Calculated properties

Within LAK on r2SCAN geometries, an In atom (bonded to 4 O; 3.39 Å from the defect) at an O vacancy holding two H (charge +2; as one H on metal and a hydroxyl; the missing O was bonded to 4 In; nearest metals In at 2.1 Å, In at 2.1 Å, In at 2.4 Å, In at 2.6 Å and In at 3.5 Å) in am-In₂O₃ (remark: such values missed their lab check, which had only other elements; a learned potential made the glass; the sign means little, as η is near 1) is found to have a nuclear quadrupole interaction constant C_Q(¹¹⁵In) of 277 MHz. initially bare rutile GeO2(110), after replacing 8.4 O per nm² by 2 F each (1.07 nm² cell) was studied in r2SCAN+rVV10 (remark: sensitive to the slab's thickness), where its pre-modification mean Bader charge of surface Ge that becomes bonded to 1 added F equals 2.56 e, its Q_Bader (mean, after modification) of surface Ge bonded to 1 added F equals 2.64 e, its ⟨d(Ge–O)⟩ of the intact back bonds before modification for surface Ge bonded to 1 of the added F atoms equals 1.896 Å and its mean d(Ge–O) of intact back bonds, post-modification, surface Ge with 1 added F equals 1.881 Å. Within rev-vdW-DF2, the surface reaction Co(CO)₃(NO)(ads) → Co(CO)₂(NO)(ads) + CO(ads) on Al/Co-terminated CoAl(110) with preadsorbed Co at a coverage of 17.6 nm⁻² (0.91 nm² cell) (remark: this method missed its lab check on clean surfaces' barriers; only an estimate, as no saddle converged; further bonds break past the saddle) is found to have an E_TS − E(gas-phase reactant) of -3.71 eV. An O atom (neighbours Ga at 1.84 Å (which has 4 O), In at 2.03 Å (5 O), Zn at 2.07 Å (5 O)) in a-In–Ga–Zn–O with cation ratio In:Ga:Zn = 1:4:1 (defect-free, quenched sample 1, 1 eV broadening, energy scale calibrated to ZnO's measured peak) was studied in LAK with a full core hole on r2SCAN geometries (remark: such values missed their lab check; a learned potential made the glass), where its onset energy of the oxygen K-edge NEXAFS spectrum at the 0.25 Mb level equals 532.10 eV, its O K-edge XAS centroid (528–548 eV) equals 538.74 eV, its energy of the 1st of 3 peaks in the oxygen K-edge X-ray absorption spectrum equals 533.9 eV, its absorption peak position E_peak at the O K edge (peak 2 of 3) equals 536.2 eV and its O K-edge absorption peak energy (3rd of 3 peaks) equals 538.4 eV. subsurface interstitial O under the Si-terminated TaSi2(10-12) surface (the most weakly bound atom of an adsorbed layer of 9.8 O atoms/nm² (10 per cell), with the others left on the surface, most stable site up to 2.15 Å deep) was studied in rev-vdW-DF2, where its vibrational wavenumber of O in the frozen host (lowest of its three modes) equals 283 cm-1, its intermediate frequency among the three frozen-host vibrational modes of the oxygen atom equals 389 cm-1 and its O local vibrational mode (LVM) frequency, highest of three, host frozen equals 764 cm-1. Within LAK on r2SCAN geometries, an O atom (neighbours Ga at 1.81 Å (which has 4 O), Zn at 1.90 Å (4 O), Zn at 1.97 Å (4 O); 2.46 Å from the defect) at an O vacancy (charge 0; the missing O was bonded to 2 Ga and 2 Zn; nearest metals Ga at 1.5 Å, Zn at 1.6 Å, Zn at 2.3 Å, Ga at 2.7 Å and Ga at 3.5 Å) in a-In–Ga–Zn–O with cation ratio In:Ga:Zn = 1:3:6 (remark: such values missed their lab check; a learned potential made the glass) is found to have a C_Q (e²qQ/h) of ¹⁷O of 4.55 MHz and an asymmetry parameter of the nuclear quadrupole interaction of 0.74. Within r2SCAN on HSE06 geometries, the lanthanum–yttrium complex (La_Zr–Y_Zr) in ZrSiO₄ (I4₁/amd, no. 141) (charge 0, spin 1, about C1 symmetry, nucleus: La with 8 O at 2.30 to 2.48 Å, part of the defect, 4.85 Å from the atom with the most spin) (remark: the defect's images may have set the spin's place) is found to have a net spin within the atom's Voronoi cell of 0.019 electrons. ClF3 adsorbed on Si(110), with one H on each top Si atom (coverage 0.80 per nm², intact) was studied in RPBE-D3//r2SCAN+rVV10 (remark: not checked against measurements; at best metastable, as a reacted form is lower in r2SCAN+rVV10), where its electronic adsorption energy ΔE_ads, exothermic negative equals -0.33 eV. a single Mo adatom on the Al(111) surface alloy with 25 at.% Ta in the outermost layer was studied in transition-state theory on PBEsol with r2SCAN+rVV10's prefactor (remark: not checked against measurements; the added element's arrangement is assumed; the prefactor is assumed, and may be tenfold off), where its rate constant k_ex(25 °C) per path for exchange with a surface atom equals 7.3e-08 s⁻¹, its rate constant k_ex(100 °C) per path for exchange with a surface atom equals 0.00081 s⁻¹, its rate constant k_ex(250 °C) per path for exchange with a surface atom equals 33 s⁻¹ and its rate constant k_ex(400 °C) per path for exchange with a surface atom equals 12000 s⁻¹. Tantalum-site platinum (Pt_Ta) in TaB₂ (P6/mmm, no. 191) was studied in DFT-r2SCAN, where its Bader charge on Pt equals -0.47 e, its local magnetic moment on Pt equals 0 Bohr magnetons, its Ω_rel equals 5.1 Å^3, its shortest Pt-B interatomic distance equals 2.12 Å and its shortest Pt-Ta interatomic distance equals 2.63 Å. Within DFT (LDA), an α-In2Se3-type monolayer of Al2SeTe2 (Te-Al-Se-Al-Te from the bottom) (in a form that is polar, but stacked as AbBaC, on its own relaxed lattice) (remark: not checked against measurements; the gap closes away from the polar form, so it's sensitive to the k-mesh) is found to have a relative energy with respect to the polar structure of 18.84 meV per 5-atom cell. O on As's site next to interstitial H in zinc-blende GaAs (F-43m) (charge 0, C3v symmetry) was studied in HSE06 at r2SCAN's lattice (remark: the cell may be too small), where its defect bond length d_H-Ga from a single-k-point calculation in the 64-site supercell equals 1.539 Å and its O–Ga separation averaged over 3 neighbours of the defect's oxygen atom (64-site supercell, single-k-point sampling) equals 1.992 Å. H* on Si-terminated Mo₃Si(110) with F preadsorbed at a coverage of 14.8 nm⁻² (1.35 nm² cell) was studied in rev-vdW-DF2 (remark: this method missed its lab check on clean surfaces; the surface itself rearranges; the layer rearranges into a lower form than its reference; may include a further rebuilding of the surface), where its E_form (ref. H₂(g)) equals -0.25 eV and its change in adsorption energy relative to the clean surface (positive = weaker binding) equals -0.16 eV. Within PBE0-D3(BJ)/SMD//B3LYP-D4, the Ge-Ge bond oxidation by aqueous H₂SO₅ in wet etching of germanium (modeled as a Ge(GeH₃)(OH)₂-GeH₃ cluster) (3 further explicit waters, etchant at 1 mol/L, its parts already together, multistep oxidation) (remark: this method missed its lab check; ωB97M-V's barriers for Ge and SiGe are far above those from measured etch rates) is found to have a ΔG‡(25 °C, largest rise from reactants or any earlier minimum) of 88.4 kJ/mol and a log10 of the reaction rate per bond in 1/s from the Eyring equation at 25 °C with the preassociated etchant complex at 1 M of -2.7. Within r2SCAN+rVV10 on rescaled r2SCAN geometries, O trapped at a vacancy of Hf in HfB2 (P6/mmm) (O next to 1 B, including the vacancy's formation, O taken from O2 gas, removed Hf referred to the pure element) (remark: not checked against measurements) is found to have a dissolution energy neglecting zero-point vibrations of 4.86 eV and a dissolution energy with r2SCAN zero-point correction of 4.90 eV. Within r2SCAN+rVV10, La,H-codoped polar orthorhombic HfO₂ (Pca2₁) with La on 3.12% of cation sites and H on 1.56% of anion sites (stress-free, one quasi-random Hf31LaO63H cell) is found to have an ε_r^S (static, mean) of 21.1, a static relative permittivity ε_r along the long axis a at constant strain of 18.8, an ε_22(0), electronic plus ionic, at fixed strain of 22.8 and a polar-axis (c) static dielectric constant, strain-clamped of 21.8. Within ωB97X-D3(BJ), the pre-reactive complex for gas-phase ligand exchange between WO(CH₃)₂F₂ and Al(CH₃)₃ to form WO(CH₃)₃F and Al(CH₃)₂F (singlet) is found to have a r(Al–F) for the bond made in the reaction of 3.86 Å and a MBO(Al–F) for the bond formed during the reaction of 0.00. A Zn atom (bonded to 4 O; 2.46 Å from the defect) at interstitial H (charge -1; as a hydroxyl; nearest metals Ga at 2.3 Å, Zn at 2.5 Å, Ga at 2.5 Å, Ga at 2.8 Å and Zn at 3.0 Å) in a-In–Ga–Zn–O with cation ratio In:Ga:Zn = 1:1:2 was studied in DFT-r2SCAN (remark: not checked against measurements; a learned potential made the glass; metals trap two of the electrons, and in HSE06 such forms are almost never as stable as charge +1; includes a lasting rearrangement of the glass; without the cell's charged background, about 0.2 eV higher per unit of positive charge; with the core hole its sign may differ), where its Zn 1s BE shift (initial state only) vs. mean Zn BE of the defect-free film equals -0.40 eV and its ΔE_B(Zn 1s, initial state) with respect to the same site in the defect-free cell equals -0.62 eV. Within transition-state theory with Eckart tunneling on ωB97M-V//ωB97X-D3(BJ), the gas-phase ligand exchange Ti(CH3)2Cp2 + SiH3N(CH3)2 → Ti(N(CH3)2)(CH3)Cp2 + SiH3CH3 (remark: not checked against measurements) is found to have a log10 k_HPL at 100 °C (k in cm³/molecule/s) of -41.4, a log10 k_HPL at 200 °C (k in cm³/molecule/s) of -36.5, a log10 k_HPL at 300 °C (k in cm³/molecule/s) of -33.3 and a log10 k_HPL at 400 °C (k in cm³/molecule/s) of -31.0. An O atom (neighbours Ga at 1.89 Å (which has 4 O), Ga at 1.92 Å (4 O), Ga at 1.94 Å (4 O); 2.19 Å from the defect) at an O vacancy (charge +2; the missing O was bonded to 3 Ga; nearest metals Ga at 1.7 Å, Ga at 1.9 Å, Ga at 2.5 Å, Ga at 3.3 Å and Zn at 3.3 Å) in amorphous Ga-Zn-O with Ga:Zn = 2:1 was studied in HSE06 on r2SCAN geometries (remark: such values missed their lab check; a learned potential made the glass; includes a lasting rearrangement of the glass), where its C_Q (e²qQ/h) of ¹⁷O equals 6.33 MHz and its asymmetry parameter of the nuclear quadrupole interaction equals 0.33. Within DFT-r2SCAN, Zn interstitial in a-Zn₂SiO₄ (charge 0, mean over cells' lowest sites) (remark: this method missed its lab check; a learned potential made the glass; charge or spin leaves the guest in some cells) is found to have a first-neighbour distance of the Zn atom of 1.96 Å. Within rev-vdW-DF2, the band of the bend of OH bonded to Al (mixed with the symmetric Al-O stretch of OH bonded to Al; skeletal bend at Al bonded to four O; the higher in wavenumber of 2 such; one mode per cell) at the reacting site before the step Al-O-H* + HfCl4 → Al-O-HfCl3* + HCl (earlier: AlMe3 monomer binds at O-H and loses Me as CH4, then H2O replaces the grafted group's Me with OH, releasing CH4 (twice)) on hydroxylated α-cristobalite SiO₂(101) (single silanols, 4.9 OH/nm²) (1.6 nm² cell) (remark: not checked against measurements; less sure, as it couples to atoms that were held) is found to have an I_IR per cell (E ⊥ surface) of 1.6 km/mol. Within r2SCAN+rVV10 on rescaled rev-vdW-DF2 geometries, a single Mg-for-Ni substitution 0.1 Å under the mixed Ni–Si termination of NiSi(010) (axes b < a < c) (remark: the same calculation in rev-vdW-DF2 missed its lab check on pure metals; metastable, as a structure with a displaced host atom lies lower) is found to have a Mg_Ni defect formation energy (μ_Mg from solid Mg, μ_Ni from ferromagnetic bulk Ni) of 0.01 eV and a segregation energy E_seg with respect to the same type of site at a depth of 5.0 Å (negative if this site is favoured) of -2.70 eV. Within r2SCAN-D4//ωB97X-D3(BJ), the reaction of WOCl₄ with PH₃ to form WO(PH₂)Cl₃ and HCl in the gas phase (remark: the same calculation in ωB97M-V missed its lab check on activation energies; the saddle lies below the separated products) is found to have an activation enthalpy at 298 K relative to the separated reactants on the singlet surface of 60.7 kJ/mol. Within DFT-r2SCAN, La on Al's site next to Y on Al's site in alpha-Al2O3 (R-3c) (in its lowest form at each charge) (remark: the supercell may bias an open shell's anisotropy; not checked against measurements) is found to have a P_min (q = +2, E_F at VBM), lowest principal value of the elastic dipole tensor P_ij (P > 0 for expansion) of 42.4 eV, a middle eigenvalue of the elastic dipole tensor, charge state +2, E_F at the valence band maximum (positive for lattice expansion) of 50.1 eV and a largest eigenvalue of the defect force-dipole tensor at charge +2, with the Fermi level at the valence band edge (positive when the defect expands the lattice) of 54.2 eV. Within RPBE + harmonic transition-state theory on rescaled rev-vdW-DF2 geometries and vibrations, inward diffusion of N at the Si/Ti-terminated C54-TiSi₂(131) surface (axes a < b < c, the most weakly bound atom of an adsorbed layer of 9.5 N atoms/nm² (7 per cell), with the others left on the surface, from its most stable site on the surface to that up to 2.15 Å deep) (remark: not checked against measurements; the layer reconstructs the surface, and other reconstructions may be lower; a lower route may have been missed) is found to have a log10 k (k in s⁻¹) at 200 °C of -6.0, a log10 k (k in s⁻¹) at 300 °C of -2.6 and a log10 k (k in s⁻¹) at 400 °C of -0.3. The hafnium–oxygen complex (Hf_Y–Oᵢ) in cubic Y₂O₃ (charge -1, C1 symmetry, local vibrational mode: the 2nd highest of 3) was studied in RPBE at r2SCAN's lattice (remark: its lab check passed, but had no case like this; may lie within the host's longitudinal optical band), where its harmonic wavenumber equals 628 cm-1. Within PBEsol + non-self-consistent spin-orbit coupling on rescaled r2SCAN geometries, a free-standing 2 nm thick (101) film of ZrAl₃ (I4/mmm, no. 139) (D023 structure, 41 atomic layers, both faces Al-terminated and cut 0.49 Å above the next Al layer) is found to have a N(E_F) of 0.457 states/(eV atom). Within ωB97M-V//ωB97X-D3(BJ), the reactant complex of the gas-phase abstraction SiH(N(CH3)2)3 + Br → SiH(N(CH2)(CH3))(N(CH3)2)2 + HBr (doublet) (remark: not checked against measurements) is found to have a relative enthalpy at 298 K (vs. separated reactants) of -50.0 kJ/mol. The calcium–nitrogen complex (Ca_Zr–N_O) in monoclinic ZrO₂ (charge +1, at a 3-fold site of O, C1 symmetry, local vibrational mode: the only one, mainly a stretch of O-N) was studied in DFT-r2SCAN (remark: its lab check passed, but had no case like this), where its harmonic ¹⁴N → ¹⁵N isotope shift for the defect N atom equals -26.1 cm-1 and its change in harmonic vibrational frequency on ¹⁸O labelling of one ¹⁶O lying 1.25 Å from the N of the defect equals -36.4 cm-1. Within PBEsol on rescaled r2SCAN geometries, an additional B atom in a-Ti₃₅Al₁₅N₅₀ (in one cell, at the highest saddle of the easiest endless path, with nearby atoms N 1.37, Ti 2.00, Ti 2.06, Ti 2.18, Ti 2.40 Å away, without zero-point energy) (remark: not checked against measurements; for H in metallic glasses such barriers are mostly above the measured ones; a learned potential made the glass) is found to have an activation energy for B permeation per atom, with respect to α-rhombohedral B of 2.95 eV. Within r2SCAN+rVV10, a ferroelectric Pca2_1 ZrO₂(001) film sandwiched between Mo(110) electrodes under short-circuit conditions (8 cation planes thick, bcc Mo strained to fit the film, abrupt single-domain model, polarization counted from cubic fluorite, with 1 O added for each outermost cation at its top interface, polarized toward the top interface) (remark: not checked against measurements) is found to have a P_z(film center)/P_z(bulk) of 99 %.